DFT results

| formula | case | method | remark | result |
|---|---|---|---|---|
| aqueous reaction CH3COOH + Ga(OH)2(OGa(OH)2(H2O))(H2O) → Ga(OH)2(OC(O)(CH3))(H2O) + Ga(OH)3(H2O) | solutes in molecular (undissociated) form, 1 M in pure water, implicit solvation only | PBE0-D3(BJ)/SMD//B3LYP-D4 | checked against only a few measurements | ΔG_rxn at 25 °C 24.6 kJ mol⁻¹ |
| HCl + Si(OH)(SiH3)3 → SiCl(OH)(SiH3)2 + SiH4 (in water) | solutes in molecular (undissociated) form, 1 M in pure water, implicit solvation only | ωB97M-V/C-PCM//B3LYP-D4 | checked against only a few measurements | ΔG_rxn at 25 °C -104.5 kJ mol⁻¹ |
| aqueous reaction H3PO4 + Hf(NH2)3(NHHf(NH2)3) → Hf(NH2)4 + P(O)(OH)2(OHf(NH2)3) | solutes in molecular (undissociated) form, 1 M in pure water, implicit solvation only | LC-ωPBE-D3(BJ)/SMD//B3LYP-D4 | checked against only a few measurements | ΔG_rxn at 25 °C -153.5 kJ mol⁻¹ |
| CH3C(O)OOH + Ge(OH)(GeH3)(SiH3)2 → CH3COOH + Ge(OH)(GeH3)(SiH3)(OSiH3) (in water) | solutes in molecular (undissociated) form, 1 M in pure water, implicit solvation only | ωB97M-V/C-PCM//B3LYP-D4 | checked against only a few measurements | ΔG_rxn at 25 °C -443.1 kJ mol⁻¹ |
| H3PO4 + SiH2(OH)(OSiH3) → P(O)(OH)2(OSiH2OH) + SiH3(OH) (in water) | solutes in molecular (undissociated) form, 1 M in pure water, implicit solvation only | ωB97M-V/SMD//B3LYP-D4 | checked against only a few measurements | ΔG_rxn at 25 °C 10.3 kJ mol⁻¹; electronic reaction energy 5.9 kJ mol⁻¹ |
| aqueous reaction Si(OH)2(CH3)(OSi(OH)3) + H3PO4 → Si(OH)2(CH3)(OP(O)(OH)2) + Si(OH)4 | solutes in molecular (undissociated) form, 1 M in pure water, implicit solvation only | DLPNO-CCSD(T)/CBS//B3LYP-D4 plus ωB97M-V/SMD solvation | checked against only a few measurements | ΔG_rxn at 25 °C 4.7 kJ mol⁻¹ |
| Si(OH)3(OCH3) + H2O → CH3OH + Si(OH)4 (in water) | solutes in molecular (undissociated) form, 1 M in pure water, implicit solvation only | r2SCAN-D4/SMD//B3LYP-D4 | checked against only a few measurements | ΔG_rxn at 25 °C -10.4 kJ mol⁻¹ |
| step Si(CH3)3(OSi(OH)3) + HCl → SiCl(CH3)3 + Si(OH)4 in aqueous medium | solutes in molecular (undissociated) form, 1 M in pure water, implicit solvation only | LC-ωPBE-D3(BJ)/SMD//B3LYP-D4 | checked against only a few measurements | ΔG_rxn at 25 °C -7.9 kJ mol⁻¹ |
| HF + Si(OH)(GeH3)3 → SiF(OH)(GeH3)2 + GeH4 (in water) | solutes in molecular (undissociated) form, 1 M in pure water, implicit solvation only | r2SCAN-D4/SMD//B3LYP-D4 | checked against only a few measurements; the continuum hydrates HF too weakly | ΔG_rxn at 25 °C -116.3 kJ mol⁻¹ |
| H2O + SiCl(OH)2(NHSiH3) → SiH3(NH2) + SiCl(OH)3 (in water) | solutes in molecular (undissociated) form, 1 M in pure water, implicit solvation only | PBE0-D3(BJ)/SMD//B3LYP-D4 | checked against only a few measurements | ΔG_rxn at 25 °C -31.5 kJ mol⁻¹ |
| S(O)2(OH)(OOH) + Si(OH)2(SiH3)2 → H2SO4 + Si(OH)2(SiH3)(OSiH3) (in water) | solutes in molecular (undissociated) form, 1 M in pure water, implicit solvation only | r2SCAN-D4/SMD//B3LYP-D4 | checked against only a few measurements | ΔG_rxn at 25 °C -549.5 kJ mol⁻¹ |
| formation of YCl2(OH)(H2O) and Y(OH)3(H2O) from H2O and Y(OH)2(OYCl2(H2O))(H2O) in aqueous solution | solutes in molecular (undissociated) form, 1 M in pure water, implicit solvation only | ωB97M-V/C-PCM//B3LYP-D4 | checked against only a few measurements | ΔG_rxn at 25 °C 45.8 kJ mol⁻¹ |
| H2O2 + Si(OH)(OSiH3)3 → Si(OH)(OOH)(OSiH3)2 + SiH3(OH) (in water) | solutes in molecular (undissociated) form, 1 M in pure water, implicit solvation only | ωB97M-V/C-PCM//B3LYP-D4 | checked against only a few measurements | ΔG_rxn at 25 °C 28.4 kJ mol⁻¹ |
| aqueous [Al(OH)3(NH2)]⁻ → [AlF(OH)3]⁻ conversion by HF with release of NH3 | solutes in molecular (undissociated) form, 1 M in pure water, implicit solvation only | r2SCAN-D4/SMD//B3LYP-D4 | checked against only a few measurements; the continuum hydrates HF too weakly; continuum solvation is poor at so high a charge | ΔG_rxn at 25 °C -143.6 kJ mol⁻¹ |
| Si(CH3)4 + HF → CH4 + SiF(CH3)3 (in water) | solutes in molecular (undissociated) form, 1 M in pure water, implicit solvation only | LC-ωPBE-D3(BJ)/SMD//B3LYP-D4 | checked against only a few measurements; the continuum hydrates HF too weakly | ΔG_rxn at 25 °C -139.0 kJ mol⁻¹ |
| the aqueous reaction HCl + Si(OH)3(OGe(OH)3) → Si(OH)4 + GeCl(OH)3 | undissociated molecules at 1 mol/L in pure water, no explicit solvent | ωB97M-V/SMD//B3LYP-D4 | checked against only a few measurements | ΔG_rxn at 25 °C -30.9 kJ mol⁻¹; electronic reaction energy -24.4 kJ mol⁻¹ |